r2SCAN ΔSCF gives an In atom (neighbours O at 2.15, 2.23, 2.33, 2.34, 2.51 and 2.56 Å; H at 1.73 Å; nearest metal Zn at 3.29 Å; 1.73 Å from the defect) at an O vacancy with one H 2.8 Å away (charge -1; as H on metal; the missing O was bonded to 3 In; the metals nearest to the vacant site are In at 1.5 Å, In at 1.9 Å, In at 2.3 Å, In at 2.8 Å and In at 3.4 Å) in amorphous In-Zn oxide (In:Zn = 5:1) (remark: not checked against measurements; a learned potential made the glass; metals trap two of the electrons, and in HSE06 such forms are almost never as stable as charge +1; without the cell's charged background, about 0.2 eV higher per unit of positive charge) an In 3d XPS binding energy shift vs. the mean over In atoms in the defect-free film of -0.05 eV.

r2SCAN ΔSCF gives a metal with a share of the trapped electrons at an O vacancy holding one H (charge -1; with two electrons trapped on metals) in amorphous mixed oxide of indium, gallium and zinc in the atomic proportions 4:1:1 (remark: not checked against measurements; a learned potential made the glass; without the cell's charged background, about 0.2 eV higher per unit of positive charge; most sites may ionize in a larger cell; some sites aren't minima in HSE06; some sites include a lasting rearrangement of the glass; most sites are probably less stable than at charge +1) an In 3d ⟨ΔE_b⟩ over the 5 sites with bonds to 3 O (zero at the mean In binding energy of the film without defects) of -0.20 eV, an In 3d ⟨ΔE_b⟩ over the 18 sites with bonds to 4 O (zero at the mean In binding energy of the film without defects) of -0.34 eV, a ΔBE(In 3d) vs. the defect-free film's In mean, avg. of the 4 sites bonded to 4 O + 1 H of -0.18 eV and an In 3d ⟨ΔE_b⟩ over the 4 sites with bonds to 5 O (zero at the mean In binding energy of the film without defects) of -0.20 eV.

HSE06 ΔSCF on r2SCAN geometries gives a metal with a share of the trapped electrons at an O vacancy (charge 0) in amorphous mixed oxide of indium, gallium and zinc in the atomic proportions 3:1:1 (remark: not checked against measurements; a learned potential made the glass; some sites may ionize in a larger cell; some sites aren't minima in HSE06; some sites include a lasting rearrangement of the glass) an In 3d XPS binding-energy shift from the element's average in the defect-free film (mean over 39 In-occupied sites) of -0.30 eV, a lowest shift in In 3d core-electron binding energy (ΔCEBE) among 39 indium sites, measured from the indium mean in the defect-free film of -0.93 eV, an In 3d core-level binding energy shift relative to the In average in the defect-free film (maximum over 39 sites where the atom is In) of 0.17 eV, an In 3d binding energy shift scatter (1σ, 39 sites where the selected atom is In) of 0.28 eV, an In 3d ⟨ΔE_b⟩ over the 6 sites with bonds to 3 O (zero at the mean In binding energy of the film without defects) of -0.16 eV and an In 3d ⟨ΔE_b⟩ over the 24 sites with bonds to 4 O (zero at the mean In binding energy of the film without defects) of -0.31 eV.

HSE06 ΔSCF on r2SCAN geometries predicts that a metal with a share of the trapped electrons at an O vacancy holding one H (charge -1; with two electrons trapped on metals) in amorphous In-Ga-O with In:Ga = 1:1 (remark: not checked against measurements; a learned potential made the glass; without the cell's charged background, about 0.2 eV higher per unit of positive charge; some sites may ionize in a larger cell; some sites aren't minima in HSE06; some sites include a lasting rearrangement of the glass; most sites are probably less stable than at charge +1) has a lowest shift in In 3d core-electron binding energy (ΔCEBE) among 36 indium sites, measured from the indium mean in the defect-free film of -1.16 eV, an In 3d core-level binding energy shift relative to the In average in the defect-free film (maximum over 36 sites where the atom is In) of 0.21 eV, an In 3d ⟨ΔE_b⟩ over the 3 sites with bonds to 2 O (zero at the mean In binding energy of the film without defects) of -0.73 eV, an In 3d ⟨ΔE_b⟩ over the 9 sites with bonds to 3 O (zero at the mean In binding energy of the film without defects) of -0.31 eV, an In 3d ⟨ΔE_b⟩ over the 13 sites with bonds to 4 O (zero at the mean In binding energy of the film without defects) of -0.57 eV and an In 3d ⟨ΔE_b⟩ over the 8 sites with bonds to 5 O (zero at the mean In binding energy of the film without defects) of -0.60 eV.

LAK ΔSCF on r2SCAN geometries gives an In atom (neighbours O at 2.07, 2.15, 2.15, 2.17, 2.20 and 2.23 Å; nearest metal Zn at 2.86 Å) in amorphous mixed oxide of indium, gallium and zinc in the atomic proportions 2:1:1 (quenched sample no. 8, free of defects) (remark: not checked against measurements; a learned potential made the glass) an In 3d XPS binding energy shift vs. the mean over In atoms in the defect-free film of -0.61 eV.

HSE06 ΔSCF on r2SCAN geometries gives the nearest metal to an H on metal at interstitial H (charge -1) in amorphous In-Zn-O with In:Zn = 2:1 (remark: not checked against measurements; a learned potential made the glass; without the cell's charged background, about 0.2 eV higher per unit of positive charge; some sites aren't minima in HSE06; some sites include a lasting rearrangement of the glass; most sites probably have a lower form) an In 3d XPS binding-energy shift from the element's average in the defect-free film (mean over 17 In-occupied sites) of -0.09 eV, a lowest shift in In 3d core-electron binding energy (ΔCEBE) among 17 indium sites, measured from the indium mean in the defect-free film of -0.48 eV, an In 3d core-level binding energy shift relative to the In average in the defect-free film (maximum over 17 sites where the atom is In) of 0.28 eV, a ΔBE(In 3d) vs. the defect-free film's In mean, avg. of the 3 sites bonded to 4 O + 1 H of 0.02 eV and a ΔBE(In 3d) vs. the defect-free film's In mean, avg. of the 14 sites bonded to 5 O + 1 H of -0.11 eV.

LAK ΔSCF on r2SCAN geometries predicts that an In atom (neighbours O at 2.08, 2.09, 2.17, 2.20, 2.25 and 2.42 Å; nearest metal In at 3.07 Å; 2.6 Å from the defect) at interstitial H (charge +1; as a hydroxyl; nearest metals In at 2.5 Å, In at 2.6 Å, In at 2.7 Å, In at 2.8 Å and In at 2.9 Å) in In2O3 (amorphous) (remark: not checked against measurements; a learned potential made the glass; without the cell's charged background, about 0.2 eV higher per unit of positive charge) has an In 3d XPS binding energy shift vs. the mean over In atoms in the defect-free film of 0.28 eV.

HSE06 ΔSCF on r2SCAN geometries predicts that an In atom (with a share of the trapped electrons; neighbours O at 2.18, 2.23, 2.24, 2.29 and 2.47 Å; nearest metal In at 2.87 Å; 3.51 Å from the defect) at interstitial H (charge -1; as a hydroxyl; nearest metals Ga at 2.4 Å, In at 2.5 Å, In at 2.7 Å, In at 2.7 Å and In at 2.8 Å) in amorphous In-Ga-O with In:Ga = 2:1 (remark: not checked against measurements; a learned potential made the glass; metals trap two of the electrons, and in HSE06 such forms are almost never as stable as charge +1; without the cell's charged background, about 0.2 eV higher per unit of positive charge) has an In 3d XPS binding energy shift vs. the mean over In atoms in the defect-free film of -0.24 eV.